compound & space group & system & method & remark & highest spin moment of any atom [μ_B] \\
\hline
cubic Cs$_{2}$KRuH$_{6}$ & Fm$\bar{3}$m, #225 & - & LDA & doubtful: the result may have an error that comes from the set-up or the analysis & 0.588 \\
orthorhombic NdSeF & Cmme, #67 & on the lattice of NdTeF & B1WC & - & 2.868 \\